Simulation summary

Compound & Space group & Functional & Mean atomic volume [Å^3/atom] \\
\hline
ordered Sc$_{0.25}$Al$_{0.75}$N & P3m1, trigonal & DFT-HSE06 & 10.9 \\